Simulation summary

Task: estimate the PET-OMat-S (machine-learned potential) result for hexagonal diamond Sn ((11-20)-plane biaxial strain: -3%, cell clamped out of plane).
Answer: lowest q = 0 optical phonon frequency ν_opt (minus sign if imaginary) 23.07 1/cm